Task: estimate the r2SCAN+rVV10 result for CuMgBa (P4/nmm, No. 129).
Answer: volume 29 Å3/atom

Q: What does GGA-PBEsol give for MgCaNa2As2 (P-4m2, No. 115)?
A: The me* is 0.14 m_0.

Q: What does GW (G₀W₀@r2SCAN) give for Al2RuTi (F-43m, No. 216)?
A: The computed Eg^dir is 0.593 eV.

Q: What does r²SCAN give for CuRh2 (I4/mmm, No. 139) (in the unit cell of Au2Cu)?
A: The electron-phonon resistivity at 300 K is 33 μΩ cm.

Q: What does HSE12 give for ZnCu3 (P4/mmm, No. 123)?
A: The density of states within about 0.2 eV of the Fermi energy is 0.219 states/eV per atom and the average electron speed at the Fermi level is 12.93 10⁵ m/s.

Q: What does LDA give for La2InGa3Al4 (Amm2)?
A: The volume is 20 Å3/atom.

Task: estimate the GGA-PBEsol result for SnCd3Te4 (I-42m).
Answer: volume 37 Å3/atom

Q: What does GGA-PBEsol give for CsLiSeO4 (F-43m)?
A: The bulk modulus B is 36 GPa.